DFT results

Q: What does r²SCAN+rVV10 give for the reaction Sn-O-H* + Ti(OMe)4 → Sn-O-Ti(OMe)3* + MeOH (next cycle's ligand exchange; following O-H* + SnCl4 → O-SnCl3* + HCl and then O-SnCl3* + H2O → O-SnCl2(OH)* + HCl and then O-SnCl2(OH)* + H2O → O-SnCl(OH)2* + HCl and then O-SnCl(OH)2* + H2O → O-Sn(OH)3* + HCl; the grafted Sn is bonded to one O and one OH of the surface) on OH-terminated α-cristobalite SiO2(101) with 4.9 OH nm⁻² as single silanols (calculated in a cell of 1.63 square nanometers) (remark: the starting surface has a lower form)?
A: The computed electronic gap of the thin slab model with its surface states prior to the reaction step is 4.95 eV.

Q: What does rev-vdW-DF2 give for CH2OH(ad) on a Mo(321) slab preloaded with 1.8 acac ligands per nm² (1.67 nm² cell, acac: acetylacetonate) (remark: this method missed its lab check on clean surfaces; the layer has a lower arrangement that the search missed; the clean surface's cell may differ in width)?
A: The ΔE_ads relative to the clean surface (positive = weaker adsorption) is 0.06 eV.

Q: What does PBEsol ΔSCF on r²SCAN geometries give for As on Si's site next to F on C's site in 4H-SiC [P63mc] (4H polytype, charge +2, on the C site with 4 Si at 1.89 Å and the Si site with 4 C at 1.89 to 1.90 Å, atom: C with 3 Si at 1.88 to 1.89 Å and 1 As at 1.98 Å, 2.0 Å from the defect) (remark: such values missed their lab check)?
A: The ΔEB(C 1s) relative to the same site in the perfect lattice is 1.00 eV and the ΔEB(C 1s) relative to the perfect-crystal C site average is 0.97 eV.

Q: What does r²SCAN molecular dynamics give for the recoil ejection of WF2 from the surface of (110) surface of tungsten, initially bare, with 7.1 fluorine atoms added per square nanometer (recoil of 12.25 eV along the outward normal given to the entire WF2 group with the ligands it shares with neighbours, 10 W–W and 3 F–W surface bonds, W 1.55 Å beneath the top atom, cell area 0.85 nm², 0 K, one trajectory)?
A: The magnetic moment summed over the atomic spheres of the WF2 at 16.32 fs is 0.00 Bohr magnetons, the magnetic moment summed over the atomic spheres of the WF2 at 33.66 fs is 0.00 Bohr magnetons, the magnetic moment summed over the atomic spheres of the WF2 at 54.76 fs is 1.70 Bohr magnetons, the magnetic moment summed over the atomic spheres of the WF2 at 79.75 fs is 2.34 Bohr magnetons, the magnetic moment summed over the atomic spheres of the WF2 at 108.87 fs is 2.90 Bohr magnetons and the magnetic moment summed over the atomic spheres of the WF2 at 141.99 fs is 3.33 Bohr magnetons.

Q: What does RPBE//r²SCAN+rVV10 give for the etch step (*N)3SiF + HF(g) + HF(g) → (*N)2SiF2 + *NH + HF(g) (HF breaking the Si-N back bond, with a second HF as the proton's relay) on amorphous Si3N4 with surface concentrations [F] = 4.3 nm⁻² and [NH] = 4.3 nm⁻² (Si site, starting coordination 1 F (1.58 Å) + 3 N (1.73, 1.77, 1.80 Å), rupture of the 1.80 Å bond, lateral cell area 1.16 nm²) (remark: r2SCAN+rVV10 missed its lab check on barriers; a lower path may exist; its edge-sharing tetrahedra may be unusually reactive; one patch of a glass that a learned potential made; one site of one small amorphous model; the surface is metastable, as it has a lower form)?
A: The barrier height ΔE‡ above the adsorbed pre-reaction complex is 1.74 eV, the saddle-point energy relative to the separated-reactant asymptote is 1.17 eV and the backward activation energy Ea,b (adsorbed products as reference) is 2.99 eV.

Q: What does r²SCAN on HSE06 geometries give for Al replacing Y neighboring N replacing O in cubic yttrium sesquioxide (charge 0, spin 1/2, on the Y site with 6 O at a mean 2.28 Å, about C1 symmetry, nucleus: O with 4 Y at 2.23 to 2.34 Å, 3.14 Å from the atom with the most spin)?
A: The oxygen-17 quadrupole coupling constant (QCC) is 0.88 MHz and the spin density integrated over the atom's Voronoi cell is 0.022 electrons.

Task: estimate the r²SCAN+rVV10 result for the reaction O-H* + Ta(NMe2)5 → O-Ta(NMe2)4* + HNMe2 (first ligand exchange) on amorphous InGaZnO4 with 6.9 OH per nm² (1.16 nm² cell) (remark: one patch of a glass that a learned potential made; other bonds change too).
Answer: ΔZPE of reaction (separated reactants → separated products) 0.03 eV

Q: What does HSE06 on r²SCAN+rVV10 geometries give for zinc blende GaN co-doped with 12.5% Li and 12.5% Ta on the cation sites (σ = 0, single SQS configuration, Ga36Li6Ta6N48) (remark: not checked against measurements)?
A: The energy above the wurtzite phase is -45.6 meV per formula unit.

Q: What does HSE give for Ge replacing Al neighboring H at an interstitial site in wurtzite aluminium nitride [No. 186] (charge +1, spin 1/2, about Cs symmetry, nucleus: Al with 4 N at 1.87 to 1.92 Å, 4.04 Å from the atom with the most spin, mean of 2 alike) (remark: this charge is never the stable one; the isotropic part lacks core polarization)?
A: The aluminum-27 A-tensor principal value closest to zero is 14.7 MHz, the intermediate-magnitude principal component of A(²⁷Al) is 14.7 MHz and the aluminum-27 A-tensor principal value with the largest magnitude is 20.5 MHz.

Q: What does r²SCAN give for an O atom (bonded to 3 In and 1 Ga; 3.03 Å from the defect) at interstitial H (charge -1; as a hydroxyl; nearest metals In at 2.5 Å, Ga at 2.6 Å, In at 2.6 Å, In at 2.7 Å and In at 3.3 Å) in amorphous In-Ga oxide (In:Ga = 2:1) (remark: not checked against measurements; a learned potential made the glass; metals trap two of the electrons, and in HSE06 such forms are almost never as stable as charge +1; without the cell's charged background, about 0.2 eV higher per unit of positive charge; with the core hole its sign may differ)?
A: The O 1s binding energy shift in the initial-state approximation, relative to the O mean in the pristine film is 0.08 eV and the O 1s BE shift (initial state only, same atom, defective minus pristine) is 0.03 eV.

Q: What does r²SCAN give for polar orthorhombic (Pca21) Hf0.25Zr0.75O2 with Mg on 6.25% of the cation sites and compensating vacancies on 3.12% of the O sites (stress-free, one quasi-random Zr23Hf7Mg2O62 cell) (remark: not checked against measurements)?
A: The mean optical dielectric constant is 4.81.

Q: What does r²SCAN+rVV10 give for MgCp2 adsorbed on Ge(100)-(2×1), with one OH and one H on each dimer, and every OH on the same side of the row (molecularly adsorbed at 0.78 per nm²) (remark: partly dissociated, with a bond stretched by over 18%)?
A: The substrate deformation energy E_def,sub is 0.52 eV, the adsorbate contribution to the deformation energy is 1.61 eV, the interaction energy between the deformed adsorbate and the deformed surface is -3.12 eV and the nonlocal dispersion contribution to the adsorption energy is -0.61 eV.

Task: estimate the r²SCAN molecular dynamics result for the recoil ejection of Cl from the surface of GaN (0001) bearing three Cl atoms for each four Ga atoms of the top layer (4.642 eV primary knock-on atom Cl in the topmost position, 1 Cl–Ga bond to the slab, directed along the normal toward vacuum, 1.05 nm² cell, 0 K, one simulation).
Answer: strongest attractive force pulling the chlorine atom back towards the surface 2.40 eV/Å, Cl rise at F_max 0.59 Å, ejection angle from the surface normal as the Cl clears the surface 3 °, lateral translational energy of Cl upon detachment from the surface 0.00 eV, slab kinetic energy as the Cl atom clears the surface 0.11 eV and largest slab-atom displacement at the moment the ejected Cl comes clear 0.16 Å

Q: What does ωB97M-V//ωB97X-D3(BJ) give for the gas-phase dissociative ionization e⁻ + As(NEt2)2(OH) → As(NEt2)2⁺ + OH + 2 e⁻ (remark: not checked against measurements)?
A: The thermochemical threshold at 0 K is 9.30 eV.

Task: estimate the ωB97X-D3(BJ) result for the transition state of the gas-phase silylation HfI4 + Si2Cl6 → Hf(SiCl3)I3 + SiCl3I (singlet path).
Answer: incipient Si–I bond distance 2.48 Å and Mayer bond order (MBO) of the Si–I bond being formed 0.97

Task: estimate the PBEsol on rescaled r²SCAN geometries result for P trapped at a vacancy of Ni in dinickel silicide (Ni2Si) [No. 62] (energetically most favorable Ni site) (remark: not checked against measurements; the lowest interstitial has a host atom off its site, which may take a high barrier to reach; in the undisturbed crystal it would dissolve less, bind to vacancies more strongly and perhaps move faster; includes the vacancy's move to another kind of site).
Answer: log10 of the vacancy-to-host-atom ratio at which half of the phosphorus is trapped at 100 °C -35.2, log10 of the vacancy-to-host-atom ratio at which half of the phosphorus is trapped at 400 °C -19.8 and log10 of the vacancy-to-host-atom ratio at which half of the phosphorus is trapped at 800 °C -12.7

Q: What does HSE06+D3(BJ)//r²SCAN+rVV10 give for a single C adatom on monolayer WS2 (remark: not checked against measurements)?
A: The adatom adsorption energy, E_ads = E(slab+atom) − E(slab) − E(atom) is -1.733 eV.

Q: What does HSE give for S on O's site next to Sc on Hf's site in monoclinic HfO2 [P21/c] (charge 0, spin 1/2, on the O site with 3 Hf at a mean 2.08 Å, about C1 symmetry, nucleus: Hf with 6 O at 2.04 to 2.21 Å and 1 S at 2.85 Å, 2.85 Å from the atom with the most spin) (remark: this charge is never the stable one; the isotropic part lacks core polarization)?
A: The ¹⁷⁷Hf isotropic hyperfine parameter a_iso is 7.58 MHz and the ¹⁷⁷Hf dipolar HFC A_dip (A∥ = A_iso + 2A_dip) is 2.88 MHz.

Q: What does rev-vdW-DF2 on r²SCAN+rVV10 geometries give for an isolated Li atom on suspended defect-free single-layer 2H-WSe2, strained 2% biaxially in tension (remark: not checked against measurements)?
A: The through-sheet diffusion barrier from where the atom lands is 2.79 eV.

Q: What does HSE give for Cl replacing O neighboring Fe replacing Ga in monoclinic gallium sesquioxide (charge-state-specific ground-state geometry) (remark: the supercell may bias an open shell's anisotropy; not checked against measurements)?
A: The formation energy sensitivity to equibiaxial tensile strain in the (001) plane for the defect with charge 0, ∂E_form/∂ε is -182 meV/% and the slope of defect formation energy vs. axial tensile strain, uniaxial stress in the [100] direction, q = 0 is -30 meV/%.

Q: What does r²SCAN give for an K atom dissolved interstitially in amorphous Y2O3 (charge q = +1, average of all cells) (remark: a learned potential made the glass)?
A: The deformation energy of the glass, initial site of the hop is -1.67 eV.

Task: estimate the r²SCAN result for La on Hf's site next to P on Si's site in HfSiO4 [I41/amd] (charge -2) (remark: such values missed their lab check).
Answer: O 1s binding energy shift relative to defect-free bulk in the initial-state approximation (single atom 0.5 Å from the defect centre) -0.47 eV, O 1s binding energy shift relative to defect-free bulk in the initial-state approximation (single atom 2.2 Å from the defect centre) 0.11 eV, O 1s binding energy shift relative to defect-free bulk in the initial-state approximation (single atom 2.4 Å from the defect centre) -0.23 eV, initial-state O 1s ΔBE referenced to the defect-free host (1 atom, distance to defect center 2.7 Å, algebraic minimum over 2 nonequivalent sites at that distance) -2.27 eV, O 1s BE(defective) − BE(pristine), initial state only, single atom, higher-valued of 2 kinds of site at 2.7 Å from the defect centre -0.80 eV and O 1s binding energy shift relative to defect-free bulk in the initial-state approximation (single atom 2.9 Å from the defect centre) -0.60 eV

Task: estimate the rev-vdW-DF2 result for the reaction CH3CH(CH3)OH* → CH3CH(CH2)OH* + H* on Ir(111) precovered with 1.9 hfac per nm² (1.61 nm² cell, hfac: hexafluoroacetylacetonate) (remark: this method missed its lab check on clean surfaces' barriers; any barrier to entering the layer is left out).
Answer: ETS − E(gas-phase reactant) -0.36 eV

Q: What does r²SCAN-D4//ωB97X-D3(BJ) give for an intermediate of the gas-phase ligand exchange Ti(N(CH3)2)3Cp + AlH3 → TiH(N(CH3)2)3 + AlH2Cp (singlet, with both the old and the new bonds) (remark: not checked against measurements)?
A: The enthalpy relative to the separated reactants at 298 K is -32.4 kJ mol⁻¹.

Task: estimate the RPBE result for a 3-atom Zn cluster on θ-TaN(0001) with a full layer of NH in the sites of the next N (putative global minimum, unreacted with the surface) (remark: the same calculation in r2SCAN+rVV10 missed its lab check; a cluster changed between flat and heaped in this method; an idealized termination).
Answer: binding energy per atom relative to isolated adatoms (positive = bound) 0.04 eV, energy per metal atom referenced to the bulk phase of the metal 0.70 eV and average energy per atom needed to remove all atoms of the cluster from the surface to vacuum as free atoms 0.04 eV

Task: estimate the r²SCAN+rVV10 result for (0001)-oriented wurtzite Al0.67Sc0.33N between shorted (111)-oriented platinum electrodes (8 cation monolayers, zigzag cation ordering, fcc Pt electrodes strained to the film's in-plane lattice, abrupt single-domain, every outermost cation at the top interface swapped for Ga, P pointing from the top interface toward the bottom one) (remark: not checked against measurements).
Answer: out-of-plane internal field E_int in the film (positive if parallel to the polarization) 3.4 MV/cm

Task: estimate the r²SCAN result for an In atom (bonded to 6 O; 3.00 Å from the defect) at interstitial H (charge -1; as a hydroxyl; nearest metals Zn at 2.5 Å, Zn at 2.7 Å, In at 2.7 Å, In at 3.0 Å and In at 3.0 Å) in amorphous In-Zn oxide (In:Zn = 2:1) (remark: such values missed their lab check, which had only other elements; a learned potential made the glass; the structure isn't a minimum in HSE06; it may ionize in a larger cell; metals trap two of the electrons, and in HSE06 such forms are almost never as stable as charge +1; includes a lasting rearrangement of the glass).
Answer: indium-115 quadrupolar coupling C_Q 148 MHz and electric field gradient asymmetry parameter 0.87

Q: What does r²SCAN+rVV10//rev-vdW-DF2 give for the reaction RuCp2* → Ru(cyclo[CCHCHCHCH])(Cp)* + H* on Ru(10-15) precovered with 1.8 (Cp) per nm² (1.69 nm² of surface per periodic cell) (remark: the same calculation in rev-vdW-DF2 missed its lab check on clean surfaces' barriers; an adsorbate's ring lies on the surface, and has nearly left its metal)?
A: The reaction barrier measured from the adsorbed reactant is 0.39 eV.

Q: What does r²SCAN+rVV10 give for a shorted capacitor of polar (Pca21) HfO2 (111) between Ru(0001) electrodes (6 cation planes thick, hcp Ru strained to fit the film, abrupt single-domain model, polarization counted from cubic fluorite, with 1/2 O added for each outermost cation at its top interface, polarized away from the top interface) (remark: not checked against measurements)?
A: The change in electron barrier height at the top interface relative to the stoichiometric interface is 0.56 eV.

Task: estimate the r²SCAN result for F diffusing interstitially in zirconium boride (ZrB2) [No. 191] (rate-limiting transition state for 3D diffusion, F adjacent to 2 B) (remark: rough, from a coarse k-mesh).
Answer: relaxation volume ΔV_rel 13.6 Å^3

Q: What does HSE give for a N-on-B antisite defect neighboring O replacing N in h-boron nitride [No. 194] (at the measured lattice, charge 0, spin 1/2, about Cs symmetry, nucleus: B with 3 N at 1.43 to 1.44 Å, 2.43 Å from the atom with the most spin, mean of 2 alike)?
A: The ¹¹B nuclear quadrupole coupling eQV_zz/h is 3.63 MHz, the asymmetry parameter η is 0.09, the spin density integrated over the atom's Voronoi cell is 0.020 electrons, the net s-electron spin within the atom's projector augmented-wave sphere is 0.003 electrons and the p contribution to the site's PAW-sphere spin magnetisation is 0.011 electrons.

Q: What does r²SCAN-D4//ωB97X-D3(BJ) give for gaseous RuHCl5 (remark: the singlet is spin-contaminated, so the true gap may be twice this; spin-contaminated; a species has a lower, rearranged form)?
A: The relative energy of the singlet (triplet taken as zero) is 62.0 kJ mol⁻¹.